Simulation summary

| Formula | Symmetry | Method | Remark | Result |
|---|---|---|---|---|
| ordered Mg0.75Zn0.25O | Cmmm, No. 65 | DFT (r2SCAN) | - | % change in a per 1% change in cell volume 0.33; percent change in lattice parameter b per 1% change in volume 0.33; % change in c per 1% change in cell volume 0.33 |
| La2MgPtO6 | P2_1/c, No. 14 | DFT (r2SCAN) | - | % change in a per 1% change in cell volume 0.21; percent change in lattice parameter b per 1% change in volume 0.48; % change in c per 1% change in cell volume 0.26 |
| Rb2CuTaSe4 | Fddd, No. 70 | r2SCAN+rVV10 | - | % change in a per 1% change in cell volume 0.10; percent change in lattice parameter b per 1% change in volume 0.49; % change in c per 1% change in cell volume 0.41 |
| LaPtSi2 | Cmcm, No. 63 | DFT (r2SCAN) | - | % change in a per 1% change in cell volume 0.39; percent change in lattice parameter b per 1% change in volume 0.27; % change in c per 1% change in cell volume 0.35 |
| InAsS | P2_1/m, No. 11 | r2SCAN+rVV10 | - | % change in a per 1% change in cell volume 0.49; percent change in lattice parameter b per 1% change in volume 0.29; % change in c per 1% change in cell volume 0.25 |
| guanajuatite (bismuth triselenide) | - | r2SCAN+rVV10 | - | % change in a per 1% change in cell volume 0.66; percent change in lattice parameter b per 1% change in volume 0.12; % change in c per 1% change in cell volume 0.22 |
| Ba3LuRu2O9 | P63/mmc | DFT (r2SCAN) | - | % change in a per 1% change in cell volume 0.35; % change in c per 1% change in cell volume 0.29 |
| Ga4GeSb2Te | I-42m, No. 121 | r2SCAN+rVV10 | - | % change in a per 1% change in cell volume 0.34; % change in c per 1% change in cell volume 0.32 |
| AgGaS2 | Pna21 | DFT (r2SCAN) | - | % change in a per 1% change in cell volume 0.40; percent change in lattice parameter b per 1% change in volume 0.34; % change in c per 1% change in cell volume 0.26 |
| BaAu2O4 | I4_1/a, No. 88 | DFT (r2SCAN) | - | % change in a per 1% change in cell volume 0.47; % change in c per 1% change in cell volume 0.07 |
| M'-yttrium orthotantalate | - | DFT (r2SCAN) | - | % change in a per 1% change in cell volume 0.22; percent change in lattice parameter b per 1% change in volume 0.56; % change in c per 1% change in cell volume 0.21 |
| SnMoF6 | C2/m, No. 12 | r2SCAN+U | - | % change in a per 1% change in cell volume 0.28; percent change in lattice parameter b per 1% change in volume -0.04; % change in c per 1% change in cell volume 0.57 |
| ZrCuSi | Pnma | DFT (r2SCAN) | - | % change in a per 1% change in cell volume 0.37; percent change in lattice parameter b per 1% change in volume 0.29; % change in c per 1% change in cell volume 0.34 |
| gamma-orthorhombic elemental boron | - | DFT (r2SCAN) | - | % change in a per 1% change in cell volume 0.29; percent change in lattice parameter b per 1% change in volume 0.30; % change in c per 1% change in cell volume 0.40 |
| Co6GaAl5 | Cmmm | DFT (r2SCAN) | - | % change in a per 1% change in cell volume 0.35; percent change in lattice parameter b per 1% change in volume 0.35; % change in c per 1% change in cell volume 0.30 |
| ZnV2O4 | I4_1/a, No. 88 | r2SCAN+U | - | % change in a per 1% change in cell volume 0.34; % change in c per 1% change in cell volume 0.32 |
| CaPdSi | P2_1/c, No. 14 | DFT (r2SCAN) | - | % change in a per 1% change in cell volume 0.41; percent change in lattice parameter b per 1% change in volume 0.51; % change in c per 1% change in cell volume 0.17 |
| YFe4Ge2 | P4_2/mnm, No. 136 | DFT (r2SCAN) | - | % change in a per 1% change in cell volume 0.46; % change in c per 1% change in cell volume 0.09 |
| LaPS4 | I41/acd | r2SCAN+rVV10 | - | % change in a per 1% change in cell volume 0.40; % change in c per 1% change in cell volume 0.21 |
| Pt5AgP | P4/mmm, No. 123 | DFT (r2SCAN) | - | % change in a per 1% change in cell volume 0.30; % change in c per 1% change in cell volume 0.39 |
| Y3Pt2Ga9 | Immm, No. 71 | DFT (r2SCAN) | - | % change in a per 1% change in cell volume 0.31; percent change in lattice parameter b per 1% change in volume 0.44; % change in c per 1% change in cell volume 0.25 |
| ordered GeSe0.25S0.75 | Pm, No. 6 | r2SCAN+rVV10 | - | % change in a per 1% change in cell volume 0.05; percent change in lattice parameter b per 1% change in volume 0.15; % change in c per 1% change in cell volume 0.81 |
| orthorhombic yttrium nickelate | - | r2SCAN+U | In frozen waves, with the same functional and other k-points, the mode nearest to the one at 270i cm⁻¹ lies at 232i, so that frequency is doubtful; In frozen waves, with the same functional and other k-points, the mode nearest to the one at 244 cm⁻¹ lies at 233, so that frequency is doubtful | % change in a per 1% change in cell volume 0.41; percent change in lattice parameter b per 1% change in volume 0.28; % change in c per 1% change in cell volume 0.32 |
| Ni3AuSi6 | R-3m, No. 166 | DFT (r2SCAN) | - | % change in a per 1% change in cell volume 0.34; % change in c per 1% change in cell volume 0.32 |
| Mg3Au | P-3c1, No. 165 | DFT (r2SCAN) | - | % change in a per 1% change in cell volume 0.33; % change in c per 1% change in cell volume 0.34 |
| Ba3CaIr2O9 | P-3m1, No. 164 | DFT (r2SCAN) | - | % change in a per 1% change in cell volume 0.32; % change in c per 1% change in cell volume 0.36 |
| LaPd2Ga2 | P4/nmm, No. 129 | DFT (r2SCAN) | - | % change in a per 1% change in cell volume 0.38; % change in c per 1% change in cell volume 0.24 |
| SrAu2Ge2 | I4/mmm, No. 139 | DFT (r2SCAN) | - | % change in a per 1% change in cell volume 0.38; % change in c per 1% change in cell volume 0.25 |
| neodymium tetraboride | P4/mbm, No. 127 | DFT (r2SCAN) | - | % change in a per 1% change in cell volume 0.33; % change in c per 1% change in cell volume 0.34 |
| K3(B12H12)I | R-3m, No. 166 | DFT (r2SCAN) | - | % change in a per 1% change in cell volume 0.31; % change in c per 1% change in cell volume 0.39 |
| Ag2CdO4 | I4_1/a, No. 88 | DFT (r2SCAN) | - | % change in a per 1% change in cell volume 0.37; % change in c per 1% change in cell volume 0.27 |
| Ni3PtSi4 | P2_1/m, No. 11 | DFT (r2SCAN) | - | % change in a per 1% change in cell volume 0.31; percent change in lattice parameter b per 1% change in volume 0.29; % change in c per 1% change in cell volume 0.40 |